Computed values

formula  symmetry  case  theory  result
monoclinic Cr₂AlLa₂N₅  P2₁/c  -  r²SCAN  mean atomic volume 13.6 Å3/atom
InGaGe2Te  I-4m2  (001) surface  r²SCAN+rVV10  γ_surf 0.79 J/m^2